aqueous [La(C2O4)(OH)(H2O)5], distorted dodecahedral, singlet, ligand bound by 2 carboxyl O; ligand, in any protonation state: oxalate
functional: B3LYP-D4/C-PCM with no outer waters
minimum La–O_carboxyl bond distance: 2.518 angstrom
longest bond distance between La and a carboxyl O of the ligand: 2.524 angstrom
La–O$_{OH}$ distance: 2.408 angstrom
shortest La–O(aqua) bond length: 2.650 angstrom
longest La–O(aqua) distance: 2.874 angstrom